{"compound": "ScMnRuSi2", "space_group": "I-4m2", "system": "(100) surface, 7.7 Å film", "method": "DFT (PBEsol)", "calculated band gap [eV]": 0.00}
{"compound": "YMo2Si2C", "space_group": "P4/mmm", "system": "neutral Y interstitial, 48-atom cell", "method": "SOGGA", "density of states within about 0.4 eV of the Fermi level [states/eV per atom]": 0.542}
{"compound": "SrMnTeO6 (11-20)", "space_group": "P312", "system": "t_film = 7.6 Å", "method": "hybrid DFT (HSE06)", "electron affinity [eV]": 4.42}
{"compound": "magnesium cadmium zinc selenide Mg2CdZnSe4", "space_group": "P3m1", "system": "neutral oxygen at an interstitial site, vs. pure elements, 32 atoms/cell", "method": "DFT (r2SCAN)", "defect formation energy [eV]": -0.63}